Computed values

Sr₃NbZr₂O₉ (space group P4/mmm, no. 123) by DFT-PBEsol -> formation energy -3.40 eV atom⁻¹
ordered GaP₀.₅As₀.₅ (space group R3m, no. 160), R3m site ordering, fraction of unlike pairs = 12% by PBEsol+D3(BJ) (remark: doubtful: it includes the strain energy of another functional's geometry) -> formation energy -0.25 eV atom⁻¹
antifluorite dirhodium phosphide by MACE-MPA-0 (machine-learned potential) -> formation energy -0.80 eV atom⁻¹
Si2CGe (space group Pm) by DFT-PBE (remark: doubtful: it includes the strain energy of another functional's geometry) -> formation energy 0.73 eV atom⁻¹
Na2ZnSnO4 (space group P-1) by PBE+D3(BJ) (remark: doubtful: it includes the strain energy of another functional's geometry) -> formation energy -1.72 eV atom⁻¹
PbAl2SnO6 (space group I-42m) by DFT (r2SCAN) -> formation energy -2.24 eV atom⁻¹
Hf4TiTa5Si6 (space group P3) by DFT (LDA) (remark: doubtful: it includes the strain energy of another functional's geometry) -> formation energy -0.67 eV atom⁻¹
ScAl₂Sb₃ (space group P-6m2, no. 187) by DFT-PBE (remark: doubtful: it includes the strain energy of another functional's geometry) -> formation energy -0.22 eV atom⁻¹